Relaxed structures from a DFT study of MoOCl4 adsorbed on Mo(110) precovered with 5.3 Cl per nm²

They can include metastable forms and reference structures, such as a clean host or a free molecule. Learned potentials proposed many of the starting structures, and made any amorphous part.

A slab (Cl10Mo65O), relaxed in rev-vdW-DF2 with the first 32 atoms held:
76
Lattice="10.9074 0 0 -3.6358 10.2836 0 0 0 25" pbc="T T F"
Mo 0 0 6
Mo 2.727 0 6
Mo 5.454 0 6
Mo 8.181 0 6
Mo -0.909 2.571 6
Mo 1.818 2.571 6
Mo 4.545 2.571 6
Mo 7.272 2.571 6
Mo -1.818 5.142 6
Mo 0.909 5.142 6
Mo 3.636 5.142 6
Mo 6.363 5.142 6
Mo -2.727 7.713 6
Mo 0 7.713 6
Mo 2.727 7.713 6
Mo 5.454 7.713 6
Mo 0.909 1.285 8.226
Mo 3.636 1.285 8.226
Mo 6.363 1.285 8.226
Mo 9.089 1.285 8.226
Mo 0 3.856 8.226
Mo 2.727 3.856 8.226
Mo 5.454 3.856 8.226
Mo 8.181 3.856 8.226
Mo -0.909 6.427 8.226
Mo 1.818 6.427 8.226
Mo 4.545 6.427 8.226
Mo 7.272 6.427 8.226
Mo -1.818 8.998 8.226
Mo 0.909 8.998 8.226
Mo 3.636 8.998 8.226
Mo 6.363 8.998 8.226
Mo 2.765 0.013 10.441
Mo 8.205 0.014 10.418
Mo 0.895 5.135 10.391
Mo 6.344 5.119 10.448
Mo 1.805 2.573 10.498
Mo 4.548 2.567 10.465
Mo 7.3 2.561 10.519
Mo 9.991 2.573 10.473
Mo 9.083 5.14 10.491
Mo 3.583 5.162 10.458
Mo 0.025 7.73 10.458
Mo 2.729 7.717 10.451
Mo 5.434 7.706 10.464
Mo 8.179 7.71 10.456
Mo -3.632 10.278 10.473
Mo 1.873 10.26 10.463
Mo 3.783 1.2 12.544
Mo 5.311 3.92 12.525
Mo 0.963 1.26 12.638
Mo 0.053 3.877 12.612
Mo 1.655 6.255 12.582
Mo 7.171 6.428 12.591
Mo -1.754 8.998 12.612
Mo 3.818 9.17 12.586
Mo 9.147 1.245 12.678
Mo 6.338 1.366 12.733
Mo -0.983 6.385 12.666
Mo 4.55 6.505 12.687
Mo 0.915 8.914 12.695
Mo 6.518 9.041 12.725
Mo 2.776 3.768 12.756
Mo 8.218 3.864 12.832
O 8.543 5.628 13.987
Cl 2.664 7.753 14.321
Cl 7.605 0.341 14.606
Cl 2.572 1.87 14.565
Cl 9.729 2.851 14.555
Cl 6.405 3.219 14.572
Cl 1.463 4.822 14.621
Mo 8.126 7.597 14.654
Cl 5.837 6.526 14.906
Cl -0.576 8.839 14.858
Cl 6.991 9.681 15.16
Cl -2.444 6.986 16.915
